First-principles data

1. gas-phase reaction HfI4 + cyclo[NHSiH2NHSiH2] → Hf(NHSiH2NHSiH2I)I3, second reactant: a molecular model of a silazane ring of two Si; surface modeled: silicon nitride: ωB97X-D3(BJ) (remark: a structure keeps a stray imaginary mode) r(Si-N) for the reacting bond of reactant 2 1.73 angstrom, Mayer's bond order for the reacting silicon-nitrogen bond in the second-listed reactant 1.05, Hirshfeld charge of the reacting Si atom in the second reactant 0.42 e
2. second transition state in the aqueous cleavage of the Si-N bond of Si(OH)3-NHCH3 (a cluster model of SiCN) by acid hydrolysis with H3O⁺, 3 further explicit waters, etchant at 1 mol/L, associative path; at this point: Si-N breaks and H transfer: B3LYP-D4/C-PCM Si(central)–N(leaving) bond length 2.619 angstrom, magnitude of the imaginary vibrational frequency 70 cm^-1
3. fifth transition state in the aqueous cleavage of the Si-N bond of Si(NH2)F2-N(SiH3)2 (a cluster model of silicon nitride) by water (helped by H3PO4), 3 further explicit waters, etchant at 1 mol/L, associative path; at this point: H transfer: B3LYP-D4/C-PCM Si(central)–N(leaving) bond length 1.809 angstrom, magnitude of the imaginary vibrational frequency 986 cm^-1
4. second transition state in the aqueous cleavage of the Si-N bond of Si(OPO(OH)2)(OH)2-NHSiH3 (a cluster model of nitride in phosphoric acid) by H3PO4, 3 further explicit waters, etchant at 1 mol/L, associative path; at this point: Si-N breaks: B3LYP-D4/C-PCM Si(central)–N(leaving) bond length 2.578 angstrom, magnitude of the imaginary vibrational frequency 119 cm^-1
5. the third intermediate in the aqueous cleavage of the Si-N bond of Si(OH)3-NHBH2 (a cluster model of SiBN) by HF with H3O⁺, 3 further explicit waters, etchant at 1 mol/L, its parts already together, associative path; at this point: adduct: B3LYP-D4/C-PCM Si(central)–N(leaving) bond length 2.099 angstrom, length of the new Si-F bond 1.679 angstrom, new bond–leaving group bond angle 179 degrees
6. fourth transition state in the aqueous cleavage of the Si-N bond of Si(NH2)3-N(SiH3)2 (a cluster model of silicon nitride) by acetic acid, 3 further explicit waters, etchant at 1 mol/L, associative path; at this point: Si-N breaks: B3LYP-D4/C-PCM Si(central)–N(leaving) bond length 2.851 angstrom, magnitude of the imaginary vibrational frequency 104 cm^-1
7. the first intermediate in the aqueous cleavage of the Si-N bond of Si(NH2)(OH)2-N(SiH3)2 (a cluster model of silicon nitride) by water (helped by H3PO4), 3 further explicit waters, etchant at 1 mol/L, associative path; at this point: adduct: B3LYP-D4/C-PCM Si(central)–N(leaving) bond length 1.742 angstrom
8. third transition state in the aqueous cleavage of the Si-N bond of Si(NH2)2F-NHSiH3 (a cluster model of silicon nitride) by NH2OH (by its O), 3 further explicit waters, etchant at 1 mol/L, associative path; at this point: H transfer: B3LYP-D4/C-PCM Si(central)–N(leaving) bond length 1.764 angstrom, magnitude of the imaginary vibrational frequency 701 cm^-1
9. second intermediate in the aqueous cleavage of the Si-N bond of Si(NHSiH3)3-NH2 (a cluster model of silicon nitride) by H3PO4 with H3O⁺, 3 further explicit waters, etchant at 1 mol/L, its parts already together, associative path; at this point: adduct: B3LYP-D4/C-PCM Si(central)–N(leaving) bond length 2.011 angstrom, length of the new Si-O bond 1.776 angstrom, new bond–leaving group bond angle 174 degrees
10. gaseous Si(NiPr2)⁻, triplet, anion of: (diisopropylamido)silicon: ωB97X-D3(BJ) (remark: a ground state's spin is unsure; more diffuse functions might bind the anion more) distance between Si and N 1.813 angstrom
11. first transition state in the aqueous cleavage of the Si-N bond of Si(OH)2-NH in the ring Si(OH)2NH(SiH2NH)3 (a cluster model of silicon nitride) by water, 3 further explicit waters, in pure water, associative path; at this point: Si-O forms: B3LYP-D4/C-PCM Si(central)–N(leaving) bond length 1.730 angstrom, magnitude of the imaginary vibrational frequency 85 cm^-1, forming Si–O bond distance 2.336 angstrom, angle θ between the incipient bond and the bond to the leaving group (LG) 82 degrees
12. intermediate in the aqueous cleavage of the Si-N bond of Si(OH)3-NH2 (a cluster model of silicon nitride) by water, 2 further explicit waters, in pure water, associative path; at this point: adduct: B3LYP-D4/C-PCM Si(central)–N(leaving) bond length 1.987 angstrom
13. fourth transition state in the aqueous cleavage of the Si-N bond of Si(NH2)2-NH in the ring Si(NH2)2NH(SiH2NH)2 (a cluster model of silicon nitride) by acid hydrolysis with H3O⁺, 3 further explicit waters, etchant at 1 mol/L, associative path; at this point: H transfer: B3LYP-D4/C-PCM Si(central)–N(leaving) bond length 1.905 angstrom, magnitude of the imaginary vibrational frequency 398 cm^-1
14. gas-phase reaction Si(CH3)3(N(CH3)2) + cyclo[NHSiH2NHSiH2] → Si(CH3)3(cyclo[NSiH2NHSiH2]) + HN(CH3)2, second reactant: a molecular model of a silazane ring of two Si; surface modeled: silicon nitride: ωB97X-D3(BJ) interatomic distance R(Si-N) of the newly created bond in the first product 1.73 angstrom, Mayer bond order (MBO) of the newly formed Si–N bond in the first product 1.06, q(Si) at the reaction center of product 1 (Hirshfeld) 0.43 e, H-N bond length in the second product (bond formed by the reaction) 1.01 angstrom, MBO(H–N) for the new bond in the second product 0.98
15. second transition state in the aqueous cleavage of the Si-N bond of Si(NH2)3-NHSiH3 (a cluster model of silicon nitride) by F⁻, 3 further explicit waters, etchant at 1 mol/L, associative path; at this point: H transfer: B3LYP-D4/C-PCM Si(central)–N(leaving) bond length 1.984 angstrom, magnitude of the imaginary vibrational frequency 760 cm^-1
16. intermediate in the aqueous cleavage of the Si-N bond of Si(OH)3-NHSi(OH)3 (a cluster model of silicon nitride) by H3PO4, 3 further explicit waters, etchant at 1 mol/L, associative path; at this point: adduct: B3LYP-D4/C-PCM Si(central)–N(leaving) bond length 2.033 angstrom